Relaxed structures from a DFT study of one Mn atom on free-standing pristine monolayer 1H-WSe2, at 6% biaxial tension

They can include metastable forms and reference structures, such as a clean host or a free molecule. Learned potentials proposed many of the starting structures, and made any amorphous part.

A slab (MnSe54W27, net moment 5 μB), relaxed in r2SCAN+rVV10:
82
Lattice="15.7371 9.0858 0 -15.7371 9.0858 0 0 0 17" pbc="T T F"
Se -1.729 0.997 6.112
Se -6.982 4.031 6.067
Se -3.491 4.033 6.074
Se 0.02 4.026 6.112
Se 3.531 4.034 6.073
Se -8.731 7.059 6.067
Se -5.234 7.059 6.066
Se -1.737 7.051 6.073
Se 1.778 7.053 6.07
Se 5.275 7.058 6.066
Se 8.772 7.06 6.067
Se -13.968 10.082 6.112
Se -10.469 10.092 6.073
Se -6.974 10.085 6.062
Se -3.479 10.082 6.062
Se 0.02 10.073 6.067
Se 3.519 10.082 6.062
Se 7.015 10.085 6.062
Se 10.509 10.091 6.071
Se -8.714 13.117 6.066
Se -5.223 13.11 6.062
Se -1.729 13.102 6.067
Se 1.767 13.102 6.066
Se 5.264 13.11 6.062
Se -3.47 16.135 6.074
Se 0.02 16.124 6.074
Se 3.511 16.133 6.07
W -3.506 2.029 7.68
W 0.02 2.007 7.71
W -5.24 5.045 7.67
W -1.762 5.045 7.681
W 5.282 5.043 7.67
W 1.803 5.05 7.679
W -10.478 8.065 7.668
W -6.98 8.069 7.663
W -3.487 8.071 7.666
W 0.023 8.058 7.668
W 3.526 8.069 7.665
W 7.02 8.069 7.663
W 10.516 8.069 7.669
W -12.195 11.116 7.68
W -8.712 11.097 7.666
W -5.226 11.093 7.662
W -1.73 11.084 7.664
W 1.77 11.085 7.663
W 5.266 11.092 7.661
W 8.754 11.097 7.666
W -6.966 14.124 7.664
W -3.478 14.11 7.666
W 0.019 14.104 7.671
W 3.518 14.111 7.666
W 7.007 14.123 7.663
W -1.72 17.116 7.682
W 1.764 17.113 7.68
Se -3.508 4.043 9.282
Se 3.547 4.044 9.281
Se 0.021 4.085 9.278
Se -8.728 7.056 9.262
Se -5.238 7.065 9.266
Se -1.741 7.071 9.268
Se 1.783 7.072 9.27
Se 5.278 7.064 9.265
Se 8.767 7.057 9.263
Se -13.917 10.052 9.278
Se -10.45 10.086 9.268
Se -6.97 10.085 9.264
Se -3.481 10.085 9.264
Se 0.021 10.077 9.262
Se 3.521 10.085 9.263
Se 7.01 10.085 9.263
Se 10.489 10.086 9.271
Se 13.958 10.055 9.28
Se -8.707 13.117 9.265
Se -5.226 13.107 9.264
Se -1.732 13.095 9.266
Se 1.771 13.096 9.265
Se 5.266 13.107 9.263
Se 8.748 13.117 9.265
Se -3.485 16.12 9.269
Se 0.021 16.105 9.282
Se 3.526 16.119 9.27
Mn 0.022 2.008 10.938

A slab (MnSe54W27, net moment 1 μB), relaxed in r2SCAN+rVV10:
82
Lattice="15.7371 9.0858 0 -15.7371 9.0858 0 0 0 17" pbc="T T F"
Se 0.028 4.167 6.635
Se -6.972 4.042 6.722
Se 3.54 4.079 6.674
Se -5.214 7.042 6.713
Se -12.203 7.071 6.72
Se -8.711 7.059 6.695
Se -1.743 7.059 6.728
Se 1.76 7.144 6.661
Se 5.241 7.101 6.666
Se 8.712 7.064 6.707
Se -13.814 10.101 6.702
Se -10.417 10.096 6.686
Se -6.961 10.068 6.682
Se -3.478 10.087 6.7
Se -0.003 10.129 6.705
Se 3.486 10.146 6.684
Se 6.975 10.114 6.684
Se -8.725 13.124 6.669
Se -5.26 13.095 6.701
Se -1.751 13.149 6.749
Se 1.724 13.178 6.736
Se 5.247 13.151 6.709
Se -3.475 3.97 6.787
Se 12.153 7.034 6.753
Se 10.483 10.081 6.779
Se -0.061 16.24 6.935
Se -1.674 0.997 7.115
W 0.368 2.241 8.292
W -5.221 5.045 8.339
W -1.71 5.048 8.343
W -8.727 5.057 8.308
W 1.786 5.144 8.263
W 5.276 5.081 8.267
W -10.437 8.075 8.308
W -6.967 8.063 8.3
W -3.487 8.081 8.313
W 0.02 8.107 8.297
W 3.499 8.12 8.275
W 6.957 8.094 8.286
W -12.124 11.145 8.294
W -8.69 11.107 8.282
W -5.24 11.073 8.295
W -1.757 11.106 8.319
W 1.749 11.136 8.308
W 5.237 11.123 8.292
W 8.687 11.102 8.318
W -7.019 14.114 8.293
W -3.563 14.091 8.343
W 3.51 14.155 8.327
W 10.412 8.028 8.362
W -13.826 8.118 8.405
W -0.014 14.127 8.381
W 12.119 11.097 8.473
W -2.037 16.987 8.572
Mn -0.231 0.266 9.564
Se -7.001 4.044 9.918
Se 6.99 4.038 9.887
Se 3.545 4.113 9.865
Se 0.105 4.154 9.926
Se 8.642 7.035 9.914
Se -8.702 7.066 9.911
Se -5.229 7.073 9.92
Se -1.724 7.091 9.909
Se 1.778 7.128 9.891
Se 5.229 7.09 9.88
Se -10.395 10.112 9.895
Se -6.972 10.077 9.898
Se -3.495 10.087 9.915
Se 0.008 10.11 9.908
Se 3.497 10.119 9.894
Se 6.94 10.099 9.905
Se -5.306 13.058 9.911
Se -1.784 13.091 9.943
Se 1.767 13.121 9.937
Se 5.26 13.128 9.907
Se -3.49 4.069 9.981
Se -12.13 7.055 9.959
Se 10.309 10.064 9.974
Se -13.726 10.188 10.036
Se -3.755 15.966 10.065
Se 0.009 16.059 10.082
Se 13.4 9.876 10.365

A slab (MnSe54W27, net moment 1 μB), relaxed in r2SCAN+rVV10:
82
Lattice="15.7371 9.0858 0 -15.7371 9.0858 0 0 0 17" pbc="T T F"
Se -0.001 4.237 6.82
Se -12.07 6.968 6.819
Se 12.068 6.968 6.819
Se -1.779 1.027 6.929
Se 1.776 1.027 6.928
Se -6.971 4.024 6.9
Se 6.968 4.024 6.901
Se -3.493 4.059 6.9
Se 3.491 4.059 6.9
Se -8.688 7.044 6.896
Se 8.686 7.044 6.897
Se -5.23 7.071 6.894
Se -1.758 7.126 6.897
Se 1.756 7.126 6.896
Se 5.228 7.071 6.894
Se -10.477 10.081 6.9
Se -7.001 10.079 6.894
Se -3.511 10.108 6.893
Se -0.001 10.124 6.9
Se 3.508 10.108 6.893
Se 6.998 10.078 6.894
Se 10.475 10.081 6.901
Se -5.294 13.087 6.897
Se -1.77 13.118 6.9
Se 1.768 13.118 6.899
Se 5.291 13.087 6.897
Se -0.001 16.119 6.929
Mn -0.001 0.001 8.491
W -3.539 2.043 8.5
W 3.536 2.042 8.5
W -0.001 2.389 8.499
W -8.708 5.027 8.5
W 8.705 5.027 8.501
W -5.23 5.059 8.501
W -1.74 5.118 8.5
W 1.737 5.118 8.5
W 5.228 5.059 8.501
W -13.67 7.892 8.499
W 13.668 7.892 8.499
W -10.437 8.032 8.5
W 10.435 8.032 8.501
W -6.968 8.068 8.501
W -3.505 8.105 8.501
W -0.001 8.118 8.5
W 3.502 8.105 8.501
W 6.965 8.068 8.501
W -8.742 11.085 8.501
W -5.268 11.085 8.501
W -1.768 11.114 8.5
W 1.766 11.114 8.5
W 5.266 11.085 8.501
W 8.74 11.085 8.501
W -3.564 14.108 8.5
W -0.001 14.086 8.499
W 3.561 14.107 8.5
Se -1.777 1.025 10.067
Se 1.774 1.025 10.067
Se -6.971 4.024 10.101
Se 6.968 4.024 10.101
Se -3.493 4.058 10.101
Se 3.49 4.058 10.1
Se -8.689 7.044 10.104
Se 8.686 7.045 10.105
Se -5.23 7.071 10.108
Se -1.758 7.126 10.104
Se 1.756 7.126 10.105
Se 5.227 7.071 10.108
Se -10.478 10.081 10.1
Se -7.001 10.079 10.108
Se -3.51 10.108 10.108
Se -0.001 10.124 10.1
Se 3.508 10.108 10.107
Se 6.998 10.079 10.108
Se 10.476 10.081 10.101
Se -5.293 13.087 10.105
Se -1.77 13.119 10.1
Se 1.767 13.119 10.1
Se 5.291 13.087 10.104
Se -0.001 16.122 10.066
Se -0.001 4.235 10.181
Se -12.071 6.968 10.18
Se 12.069 6.969 10.181

A slab (MnSe54W27, net moment 5 μB), relaxed in r2SCAN+rVV10:
82
Lattice="15.7371 9.0858 0 -15.7371 9.0858 0 0 0 17" pbc="T T F"
Se 0.006 4.245 6.819
Se -12.054 6.962 6.82
Se -3.671 16.047 6.819
Se -1.789 1.035 6.894
Se -6.965 4.023 6.908
Se -3.489 4.063 6.903
Se 3.5 4.063 6.903
Se -8.679 7.043 6.904
Se 8.691 7.042 6.904
Se -5.223 7.071 6.903
Se -1.752 7.127 6.904
Se 1.764 7.127 6.904
Se 5.235 7.07 6.903
Se -13.936 10.121 6.894
Se -10.464 10.078 6.903
Se -6.992 10.077 6.903
Se -3.504 10.106 6.903
Se 0.006 10.122 6.908
Se 3.516 10.106 6.903
Se 7.004 10.077 6.903
Se 10.476 10.078 6.903
Se -8.761 13.108 6.908
Se -5.289 13.084 6.905
Se -1.767 13.112 6.903
Se 1.779 13.112 6.903
Se 5.301 13.084 6.904
Se 0.006 16.098 6.894
Mn -15.732 9.085 8.349
W -3.533 2.042 8.495
W 0.006 2.386 8.484
W -8.701 5.026 8.509
W -5.224 5.058 8.508
W -1.732 5.116 8.504
W 1.744 5.116 8.504
W 5.235 5.058 8.508
W -13.664 7.892 8.484
W -10.43 8.031 8.504
W 10.442 8.031 8.504
W -6.961 8.067 8.51
W -3.498 8.103 8.51
W 0.006 8.117 8.509
W 3.51 8.103 8.51
W 6.972 8.066 8.51
W -12.193 11.126 8.495
W -8.735 11.083 8.508
W -5.261 11.083 8.51
W -1.761 11.112 8.508
W 1.773 11.112 8.508
W 5.273 11.084 8.51
W 8.747 11.084 8.508
W -7.025 14.111 8.509
W -3.557 14.106 8.504
W 0.006 14.085 8.495
W 3.569 14.106 8.504
W -2.062 16.977 8.484
Se -1.757 1.016 10.034
Se -13.97 10.102 10.034
Se 0.006 16.136 10.034
Se -6.963 4.022 10.109
Se -3.484 4.051 10.103
Se 3.495 4.051 10.103
Se -8.685 7.044 10.112
Se 8.696 7.044 10.112
Se -5.223 7.068 10.117
Se -1.75 7.121 10.112
Se 1.762 7.121 10.112
Se 5.235 7.068 10.117
Se -10.476 10.08 10.104
Se -6.995 10.078 10.117
Se -3.502 10.107 10.117
Se 0.006 10.124 10.109
Se 3.514 10.107 10.117
Se 7.006 10.078 10.117
Se 10.488 10.08 10.103
Se -8.762 13.108 10.109
Se -5.285 13.088 10.112
Se -1.759 13.122 10.103
Se 1.771 13.122 10.103
Se 5.296 13.088 10.112
Se 0.006 4.222 10.18
Se -12.074 6.974 10.18
Se -3.652 16.059 10.181

A slab (MnSe54W27, net moment 5 μB), relaxed in r2SCAN+rVV10:
82
Lattice="15.7371 9.0858 0 -15.7371 9.0858 0 0 0 17" pbc="T T F"
Se -3.519 4.04 6.035
Se -0.008 4.03 6.044
Se 3.502 4.04 6.036
Se 6.996 4.041 6.032
Se -8.756 7.069 6.033
Se -5.26 7.066 6.029
Se -1.759 7.055 6.034
Se 1.742 7.055 6.034
Se 5.243 7.066 6.029
Se 8.739 7.069 6.033
Se 12.236 7.066 6.048
Se -10.487 10.099 6.035
Se -6.998 10.095 6.03
Se -3.506 10.084 6.029
Se -0.008 10.079 6.032
Se 3.49 10.084 6.029
Se 6.981 10.095 6.029
Se 10.47 10.099 6.034
Se -5.246 13.121 6.035
Se -1.756 13.104 6.033
Se 1.74 13.104 6.033
Se 5.229 13.122 6.035
Se 8.725 13.127 6.032
Se 3.485 16.151 6.048
Se 1.749 1.012 6.069
Se 13.971 10.098 6.069
Se -0.008 16.137 6.07
W 3.525 2.035 7.638
W -1.763 5.041 7.637
W 1.746 5.041 7.638
W 8.741 5.049 7.631
W -5.266 5.054 7.632
W 5.249 5.053 7.633
W -10.495 8.08 7.638
W -7.004 8.076 7.63
W -3.509 8.068 7.629
W -0.008 8.064 7.631
W 3.493 8.068 7.629
W 6.987 8.076 7.629
W 10.478 8.08 7.637
W -8.739 11.108 7.633
W -5.25 11.099 7.629
W -1.759 11.086 7.632
W 1.742 11.086 7.632
W 5.234 11.099 7.629
W 8.722 11.108 7.632
W 12.194 11.121 7.638
W -3.498 14.122 7.638
W -0.008 14.081 7.636
W 3.481 14.122 7.638
W 6.979 14.135 7.631
W -0.008 2.033 7.656
W 13.967 8.067 7.657
W 1.753 17.152 7.657
Se 1.767 1.022 9.244
Se 6.998 4.042 9.231
Se -3.526 4.053 9.235
Se -0.008 4.053 9.245
Se 3.509 4.053 9.235
Se -8.749 7.067 9.231
Se -5.26 7.069 9.23
Se -1.761 7.062 9.23
Se 1.744 7.062 9.23
Se 5.243 7.069 9.23
Se 8.732 7.067 9.231
Se 12.215 7.053 9.242
Se -10.473 10.099 9.236
Se -6.995 10.093 9.23
Se -3.508 10.082 9.229
Se -0.008 10.077 9.23
Se 3.492 10.082 9.229
Se 6.978 10.094 9.229
Se 10.456 10.1 9.236
Se 13.952 10.109 9.243
Se -5.251 13.116 9.229
Se -1.762 13.091 9.236
Se 1.746 13.091 9.236
Se 5.235 13.116 9.229
Se 8.723 13.128 9.23
Se -0.008 16.114 9.242
Se 3.505 16.139 9.242
Mn -0.013 18.162 10.971

A slab (MnSe54W27, net moment 1 μB), relaxed in r2SCAN+rVV10:
82
Lattice="15.7371 9.0858 0 -15.7371 9.0858 0 0 0 17" pbc="T T F"
Se 3.52 4.059 6.523
Se 0.011 4.193 6.51
Se -8.73 7.051 6.536
Se 1.772 7.129 6.512
Se 5.255 7.075 6.516
Se 8.742 7.057 6.543
Se -13.895 10.04 6.545
Se -10.453 10.08 6.523
Se -6.981 10.067 6.523
Se -3.494 10.088 6.536
Se 0 10.108 6.536
Se 3.5 10.123 6.521
Se 6.991 10.093 6.526
Se -8.733 13.114 6.519
Se -5.261 13.095 6.525
Se 5.257 13.124 6.534
Se -6.977 4.035 6.557
Se -3.492 3.975 6.624
Se -5.235 7.039 6.553
Se -1.761 7.076 6.562
Se 10.502 10.085 6.603
Se -1.751 13.117 6.561
Se 1.739 13.136 6.556
Se -3.514 16.126 6.601
Se 3.511 16.124 6.553
Se -0.042 16.157 6.627
Se -1.657 1.025 6.882
W 0.301 2.256 8.106
W 1.793 5.135 8.121
W 5.264 5.056 8.12
W -10.469 8.062 8.139
W -6.986 8.061 8.139
W -3.508 8.086 8.149
W 0.016 8.099 8.137
W 3.515 8.108 8.118
W 6.983 8.072 8.127
W -12.17 11.114 8.124
W -8.717 11.093 8.122
W -5.252 11.084 8.13
W -1.751 11.095 8.145
W 1.753 11.11 8.137
W 5.248 11.108 8.128
W -7.002 14.11 8.13
W 3.517 14.115 8.149
W 7.001 14.126 8.143
W -5.24 5.041 8.181
W -1.754 5.078 8.181
W 10.454 8.044 8.181
W 8.705 11.097 8.152
W -3.542 14.072 8.155
W -0.007 14.116 8.181
W 1.789 17.091 8.184
W 12.154 11.085 8.294
W -1.824 17.029 8.295
Se 3.53 4.066 9.713
Se 8.695 7.033 9.746
Se -8.73 7.058 9.742
Se -1.75 7.117 9.749
Se 1.789 7.132 9.73
Se 5.246 7.072 9.723
Se -10.44 10.093 9.728
Se -6.989 10.079 9.733
Se -3.504 10.097 9.744
Se 0.008 10.103 9.741
Se 3.507 10.11 9.73
Se 6.961 10.083 9.738
Se -8.742 13.111 9.724
Se -5.286 13.073 9.745
Se 5.261 13.109 9.743
Se -3.506 4.056 9.814
Se 0.057 4.239 9.785
Se -5.249 7.073 9.758
Se -13.819 10.028 9.777
Se 10.345 10.063 9.799
Se -1.767 13.09 9.758
Se 1.763 13.105 9.754
Se 8.727 13.119 9.757
Se -3.617 16.005 9.807
Se 0.021 16.101 9.812
Se 3.554 16.108 9.76
Se 13.47 9.763 10.148
Mn -0.29 1.848 10.49
